At the PBEsol ΔSCF on r²SCAN+rVV10 geometries level, a surface O atom (bonded to 3 Hf, and to Hf of the adsorbate; 1.3 Å below the adsorbate-free surface's top heavy atom) beside the adsorbed product of the step O-Hf(OtBu)3* + H2O → O-Hf(OH)(OtBu)2* + tBuOH (earlier: Hf(OtBu)4 binds at O-H and loses OtBu as tBuOH) on hydroxylated monoclinic HfO<sub>2</sub> (-111) facet with 2.3 terminal OH and 2.3 μ-OH groups per nm² (coverage 0.76 per nm²) (remark: its lab check passed, but had no case like this; the product may have lower forms) shows an E<sub>B</sub>(O 1s) (adsorbate-free surface E<sub>vac</sub> = 0, calibrated to one experimental line) of 535.45 eV and an O 1s binding energy shift relative to the substrate peak of 0.11 eV.
According to HSE06 ΔSCF on r²SCAN+rVV10 geometries, an O atom (in C12H29O4Zr; bonded to C and Zr; one of 3 alike) of reacted Zr(OiPr)4 (turned into C12H29O4Zr (with H from the slab, on O)) on α-cristobalite SiO<sub>2</sub>(101) surface with 4.9 single silanol groups per nm² (coverage 0.61 per nm²) (remark: its lab check passed, but had no case like this; other products may be lower) has an E<sub>B</sub>(O 1s) (adsorbate-free surface E<sub>vac</sub> = 0, calibrated to one experimental line) of 535.77 eV and an O 1s binding energy shift relative to the substrate peak of -2.18 eV.